Simulation summary

Compound & Space group & Method & Result \\
\hline
Ga4Mg6Ba & P-6m2 & r2SCAN & ratio of absorption cross-section to particle volume for a small sphere suspended in water at wavelengths of 400 to 700 nm 9.7 μm²/μm³; ratio of absorption cross-section to particle volume for a small sphere suspended in water at wavelengths of 700 to 1350 nm 4.0 μm²/μm³ \\
L12-ordered Au3Ag & - & r2SCAN & silver 4d density of states at the Fermi energy per eV per silver atom 0.036; gold 5d density of states at the Fermi energy per eV per gold atom 0.089 \\
Al7Ag2Y2La & R-3m & r2SCAN & plasma frequency ωp 3.65 eV; Fermi velocity vF (rms) 5.13 ×10⁵ m/s; product of electrical resistivity ρ and carrier mean free path λ 20.5 ×10⁻¹⁶ Ω m²; lowest free-carrier plasma energy 3.26 eV; largest principal plasma frequency 3.83 eV; ρλ product along the best axis 18.4 ×10⁻¹⁶ Ω m² \\
Rb2VI2Cl4 & I4/mmm & r2SCAN+U+rVV10 & net magnetization 0.042 T \\
SrLaAgS3 & Cmcm & r2SCAN+rVV10 & E above hull 44 meV/atom; atomisation energy per atom 4.99 eV atom⁻¹; mass density 4.85 g/cm^3 \\
VRbI3 & P63cm & r2SCAN+U+rVV10 & E_f -1.1 eV atom⁻¹ \\
AlCuPtBa & R3m & r2SCAN & interband imaginary permittivity ε″ at 0.5 eV 38; interband imaginary permittivity ε″ at 0.75 eV 23; interband imaginary permittivity ε″ at 1 eV 21; interband imaginary permittivity ε″ at 1.25 eV 17; interband imaginary permittivity ε″ at 1.5 eV 13; interband imaginary permittivity ε″ at 2 eV 8.8 \\
Al3ZnSc3Si2 & P-62m & r2SCAN & dip position in the reflection spectrum 480 nm; R at the reflectance dip 51 % \\